Relaxed structures from a DFT study of Be on Al's site next to Mg on Al's site in AlN (P63mc)

They can include metastable forms, forms that only their symmetry keeps from distorting, and reference structures, such as a clean host or a free molecule. Many lattices were held, and may come from another functional. Learned potentials proposed many of the starting structures, and made any amorphous part.

A supercell with the defect (78 Al, 1 Be, 1 Mg and 80 N atoms, net moment 2 μB), relaxed in HSE06:
160
Lattice="-12.4285 0 0 6.2142 -5.3817 9.9579 -1.5536 13.4542 0" pbc="T T T"
Al -6.208 1.795 0.003
Al -3.108 1.789 -0.001
Al -10.875 4.481 -0.001
Al -7.771 4.468 0
Al -4.659 4.485 -0.001
Al -1.555 4.47 0
Mg -10.885 9.835 0
Al -7.754 9.849 -0.001
Al -4.653 9.87 0.003
Al -9.291 12.584 0.034
N -7.76 -0.898 1.913
N -4.66 -0.898 1.897
N -1.556 -0.897 1.897
N -9.321 1.793 1.896
N -6.216 1.79 1.902
N -3.107 1.791 1.901
N -0.002 1.796 1.897
N -10.875 4.484 1.9
N -7.766 4.479 1.9
N -4.661 4.482 1.901
N -1.556 4.482 1.901
N -9.32 7.175 1.899
N -6.213 7.174 1.902
N -3.108 7.174 1.902
N 0.001 7.179 1.902
N -7.762 9.867 1.905
N -4.658 9.869 1.905
N -1.557 9.865 1.901
N -10.869 9.878 2.021
N -10.871 -0.893 2.16
Al -7.769 0.902 2.5
Al -4.66 0.895 2.488
Al -1.553 0.896 2.49
Al -10.877 0.958 2.51
Al -9.32 3.592 2.484
Al -6.213 3.587 2.49
Al -3.108 3.587 2.49
Al -0.003 3.594 2.485
Al -10.875 6.284 2.485
Al -7.771 6.277 2.479
Al -4.66 6.276 2.486
Al -1.55 6.28 2.482
Al -9.318 8.968 2.5
Al -6.212 8.971 2.485
Al -3.107 8.967 2.484
Al 0.004 8.976 2.503
Al -10.822 11.633 2.548
Al -1.602 11.63 2.504
Al -7.756 11.654 2.497
Al -4.664 11.662 2.487
N -9.314 -1.779 4.436
N -6.214 -1.791 4.396
N -3.107 -1.791 4.389
N -0.003 -1.794 4.405
N -7.769 0.9 4.394
N -4.661 0.895 4.385
N -1.552 0.897 4.389
N 1.552 0.907 4.407
N -9.323 3.585 4.384
N -6.212 3.588 4.392
N -3.109 3.587 4.392
N 0 3.587 4.385
N -7.772 6.276 4.377
N -4.661 6.278 4.394
N -1.553 6.278 4.383
N 1.553 6.279 4.39
N -9.31 8.963 4.407
N -6.213 8.976 4.385
N -3.107 8.973 4.388
N -0.01 8.964 4.409
Al -7.757 -0.888 5.002
Al -4.659 -0.896 4.984
Al -1.56 -0.893 4.987
Al 1.551 -0.891 4.994
Al -9.315 1.801 4.992
Al -6.211 1.793 4.978
Al -3.109 1.791 4.977
Al -0.008 1.801 4.989
Al -7.771 4.486 4.971
Al -4.661 4.481 4.984
Al -1.552 4.486 4.973
Al 1.553 4.485 4.977
Al -9.321 7.171 4.98
Al -6.226 7.18 4.95
Al -3.101 7.178 4.961
Al -0.001 7.171 4.983
Al -7.767 9.867 4.982
Al -4.661 9.868 4.974
Al -1.555 9.86 4.989
Al 1.554 9.858 4.973
N -6.233 7.185 6.845
N -6.216 -3.585 6.881
N -3.108 -3.591 6.878
N -0.002 -3.588 6.887
N 3.105 -3.59 6.88
N -7.764 -0.897 6.894
N -4.66 -0.9 6.883
N -1.556 -0.901 6.884
N 1.55 -0.894 6.89
N -6.213 1.785 6.869
N -3.107 1.786 6.869
N -0.002 1.794 6.886
N 3.109 1.796 6.888
N -7.776 4.491 6.863
N -4.662 4.49 6.902
N -1.545 4.489 6.865
N 1.554 4.484 6.876
N -9.324 7.173 6.882
N -3.102 7.18 6.865
N -0.002 7.171 6.886
Al -4.674 6.303 7.38
Al -6.212 -1.795 7.477
Al -3.109 -1.797 7.473
Al -0.001 -1.793 7.474
Al 3.107 -1.796 7.469
Al -7.764 0.898 7.48
Al -4.66 0.898 7.471
Al -1.557 0.896 7.476
Al 1.554 0.901 7.477
Al -6.235 3.578 7.473
Al -3.086 3.579 7.475
Al 0.002 3.591 7.473
Al 3.108 3.594 7.475
Al -7.772 6.276 7.46
Al -1.555 6.273 7.466
Al 1.555 6.276 7.47
Al -6.22 8.973 7.454
Al -3.108 8.971 7.463
Al 0.001 8.967 7.468
Al 3.104 8.969 7.465
N -6.319 3.537 9.325
N -3.003 3.542 9.33
N -4.757 6.562 9.307
N -4.672 -4.548 9.362
N -1.555 -4.485 9.366
N 1.551 -4.489 9.37
N 4.656 -4.485 9.367
N -6.209 -1.812 9.375
N -3.114 -1.818 9.373
N 0.001 -1.8 9.372
N 3.103 -1.802 9.37
N -4.66 0.894 9.37
N -1.545 0.873 9.373
N 1.557 0.898 9.374
N 4.653 0.876 9.376
N 0.023 3.589 9.372
N 3.103 3.603 9.373
N -7.71 6.317 9.374
N -1.565 6.277 9.373
N 1.568 6.283 9.372
Be -6.307 7.225 9.544
Al -3.094 1.794 9.95
Al 4.672 4.503 9.949
Al -6.211 -3.617 9.953
Al -3.131 -3.625 9.952
Al -6.227 1.795 9.952
Al 0.001 1.792 9.956
Al 3.113 1.802 9.956
Al 0.007 7.171 9.954
Al 3.138 7.179 9.951
